DFT results

| formula | symmetry | method | result |
|---|---|---|---|
| monoclinic CsRbKI₃ | P2₁/m | r2SCAN+rVV10 | calculated direct band gap with SOC 3.80 eV |
| Zr3Cu2Zn | Cmmm | r²SCAN | zirconium 4d density of states at the Fermi energy per eV per zirconium atom 0.92; copper 3d density of states at the Fermi energy per eV per copper atom 0.13; zinc 3d density of states at the Fermi energy per eV per zinc atom 0.014 |
| tetragonal Ti₂RhZn | P4/mmm | r²SCAN | interband ε_2 at 0.5 eV 22; interband ε_2 at 0.75 eV 38; interband ε_2 at 1 eV 47; interband ε_2 at 1.25 eV 36; interband ε_2 at 1.5 eV 32; interband ε_2 at 2 eV 20 |
| CaLuCuTe3 | P21/m | r2SCAN+rVV10 | average Bader volume per Ca atom 15.0 Å3; average Bader volume per Lu atom 15.4 Å3; average Bader volume per Cu atom 15.1 Å3; average Bader volume per Te atom 41.1 Å3 |